With HSE, we obtain for regular network In-O bond near the interface of a-InGaZnO₄ with an a-Al₂O₃ overlayer (3.3 Å into the amorphous InGaZnO4 from interface 2, total charge 0, reaction: In-O + HF → In-F + H-O) (remark: one path at one site in one model; a higher saddle may be missing; more than one step, with one saddle converged; not checked against measurements) a saddle-point energy relative to the neutral site and HF at infinite separation of 0.21 eV.